When GaGeMo (P6122, no. 178) is calculated with r²SCAN (remark: +2.86 eV on another face), the adsorption energy of C less that of O by r2SCAN is 3.44 eV.